Simulation summary

- (001)Si/SiO$_2$ structure, O atom (bonded to 2 Si at 1.63 to 1.67 Å with an angle of 135°; 2.4 Å from the defect's centre; 0.4 Å into the Si from the interface) at an O vacancy (charge 0; 1.4 Å into the amorphous SiO2 from the interface) in a stack: r2SCAN ΔSCF on HSE06 geometries (remark: atoms' shifts narrowly missed their lab check; one small model of the interface; includes this model's interface dipole) core-level O 1s binding-energy shift (relative to the mean line inside the amorphous SiO2 without the defect) -1.46 eV
- CH$_3$CH(CH$_3$)CH$_3$* → CH$_3$C(CH$_3$)CH$_3$* + H* on the Al-terminated RuAl(100) surface: optB88-vdW//rev-vdW-DF2 (remark: the same calculation in rev-vdW-DF2 missed its lab check) activation barrier from the adsorbed reactant 1.65 eV, energy of the transition state relative to the gas-phase reactant 1.20 eV
- gas-phase ion-pair formation e⁻ + ZrEtCl → ZrCl⁺ + C2H5⁻ + e⁻: r2SCAN-D4//ωB97X-D3(BJ) (remark: not checked against measurements; a ground state's spin is unsure) thermochemical threshold energy at 0 K 9.88 eV
- short-circuited Cr(001)/BaTiO$_3$(001)/Cr(001) capacitor with a tetragonal P4mm film, film: 17 cation layers, termination: TiO$_2$, electrodes: Cr (bcc) strained to the film, model: abrupt single-domain: r2SCAN+rVV10 (remark: the same calculation in HSE06 missed its lab check; sensitive to spin; carriers spilled into the film in r2SCAN+rVV10, so barriers and fields reflect a pinned band edge, not the interface) electron barrier (interface that the polarization points away from) 0.55 eV, electron barrier (interface that the polarization points toward) -0.09 eV, hole barrier (interface that the polarization points away from) 1.66 eV, hole barrier (interface that the polarization points toward) 2.30 eV